ring-opening reaction of cyclo[CCCCHCHCH]* to adsorbed CCHCHCHCC over Ru(10-15) was studied in RPBE//rev-vdW-DF2 (remark: not checked against measurements), where its reaction energy with each species adsorbed separately equals -0.90 eV.
The reaction Ru(tmm)(CO)3 → Ru(tmm)(CO)3* (between the inhibitors; Ru(tmm)(CO)3 = tricarbonyl(trimethylenemethane)ruthenium) at a full inhibitor layer of ethanol (bound by EtOH → C2H5O* + ½ H2; 5.9 per nm²), less one molecule per cell, on pristine Mo(110) (1.54 nm² of surface per supercell) was studied in r2SCAN+rVV10 (remark: not checked against measurements; the inhibitors move aside, over an unknown barrier; the reference layer relaxed to a lower form), where its energy change of reaction from isolated reactants to adsorbed products equals -3.95 eV.